First-principles data

CrB-type YGe, (010) slab, top layer Y, then Ge by r2SCAN meta-GGA -> displacement of surface yttrium atoms away from the middle of the slab -0.10 Å
Cs2Ni(NO3)4 (P-1), (010) surface, ending in half a plane of O over half a plane of O, half a plane of O, N, half a plane of O and N by r²SCAN+U -> displacement of surface oxygen atoms away from the middle of the slab -0.72 Å
L21 Co2FeSi, (100) slab, top layer half a layer of FeSi, then 2 Co by r2SCAN meta-GGA -> displacement of surface iron atoms away from the middle of the slab -0.11 Å, displacement of surface silicon atoms away from the middle of the slab -0.21 Å
La2NiMnO6 (P21/c), (111) surface, ending in 2 O over 2 O and O by r²SCAN+U -> displacement of surface oxygen atoms away from the middle of the slab -0.25 Å
tetragonal Ni2MnGa (I4/mmm), (112) slab, top layer Ni2MnGa, then Ni2MnGa by r2SCAN meta-GGA -> displacement of surface nickel atoms away from the middle of the slab -0.13 Å, displacement of surface manganese atoms away from the middle of the slab 0.11 Å, displacement of surface gallium atoms away from the middle of the slab 0.10 Å
Zn2AlO2N (Cmc21), (310) surface, ending in ZnO over ZnAlON by r2SCAN meta-GGA -> displacement of surface oxygen atoms away from the middle of the slab 0.08 Å, displacement of surface zinc atoms away from the middle of the slab -0.23 Å
monoclinic GaP2O6F (C2/c), (021) slab, top layer O, then PO2F by r2SCAN meta-GGA -> displacement of surface oxygen atoms away from the middle of the slab 0.28 Å
hexagonal HoCuSi (P63/mmc), (10-10) slab, top layer half a layer of Ho, then CuSi by r2SCAN meta-GGA -> displacement of surface holmium atoms away from the middle of the slab -0.15 Å
monoclinic LiCaGaN2 (P21/c), (010) slab, top layer LiN, then CaGaN by r2SCAN meta-GGA -> displacement of surface nitrogen atoms away from the middle of the slab -0.13 Å, displacement of surface lithium atoms away from the middle of the slab 0.62 Å
Ta3SiN4 (Pm-3m), (211) surface, ending in half a plane of Ta2N2 over TaSiN2 by r2SCAN meta-GGA -> displacement of surface tantalum atoms away from the middle of the slab -0.38 Å, displacement of surface nitrogen atoms away from the middle of the slab -0.39 Å
orthorhombic Rb2PuCl5 (Pnma), (110) slab, top layer Cl, then Cl by r²SCAN+rVV10 -> displacement of surface chlorine atoms away from the middle of the slab -0.39 Å
monoclinic NdNiB5O10 (P21/c), (10-1) slab, top layer O, then B (out of BO), half a layer of O, O (out of BO) and O by r²SCAN+U -> displacement of surface oxygen atoms away from the middle of the slab -0.06 Å
monoclinic K3La(AsO4)2 (P21), (001) slab, top layer O (out of KAsO), then KAs (out of KAsO) and O by r2SCAN meta-GGA -> displacement of surface oxygen atoms away from the middle of the slab -0.40 Å
monoclinic Y2B5 (P21/c), (001) slab, top layer half a layer of Y, then B by r2SCAN meta-GGA -> displacement of surface yttrium atoms away from the middle of the slab -0.07 Å
orthorhombic LaAuSe2 (Pbcm), (110) slab, top layer 2 Se, then LaSe by r²SCAN+rVV10 -> displacement of surface selenium atoms away from the middle of the slab 0.14 Å
orthorhombic Sr3CuFe2O8 (Pmmm), (001) slab, top layer half a layer of CuO, then O by r2SCAN meta-GGA -> displacement of surface copper atoms away from the middle of the slab -0.04 Å, displacement of surface oxygen atoms away from the middle of the slab 0.05 Å